DFT results

Calculations on oxygen interstitial close to the amorphous HfO2/amorphous SiO2 interface (2.2 Å into the amorphous SiO2 from interface 2, bonded to 1 O + 1 Si at charge 0, bonded to 1 Hf + 1 Si at charge -2) with hybrid DFT (HSE06) (remark: one site in one model; shallow levels aren't counted; includes a wider rearrangement of the stack) yield a stable charge with the Fermi level at the VBM of amorphous HfO2 of 0.00 e and a stable charge with the Fermi level at the CBM of amorphous HfO2 of -2 e. With DFT (r2SCAN), we obtain for a-HfO2/a-Al2O3 interface with a nearby oxygen vacancy (0.5 Å deep in the a-HfO2 layer measured from interface 2, bonded to 1 Al and 3 Hf) (remark: one site in one model; shallow levels aren't counted; a lower structure may be missing) a stable charge with the Fermi level at the VBM of amorphous HfO2 of 2 e and a stable charge with the Fermi level at the CBM of amorphous HfO2 of -2 e.